Formula & Symmetry & System & observed & Functional & Remark & Theoretical band-gap energy [eV] \\
\hline
Ga5NAs4 & I-4m2 & - & - & MS-PBEl & doubtful: the gap is so narrow that the bands may be crossed or inverted & 0.04 \\
SBr & Aea2 & at a pressure of 2 GPa & - & HSE06+D3 & - & 2.99 \\
PbSnF4 (lead tin tetrafluoride) & Amm2 & - & PbSnF4 (fluorite, Fm-3m): band gap 3.5 eV (quenched to room temperature) & PBEsol & - & 3.16 \\
Ti2AgAl3 & Cmmm & (010) in-plane biaxial strain of +1.5%, no out-of-plane cell relaxation & - & HSE06 & - & 0.00 \\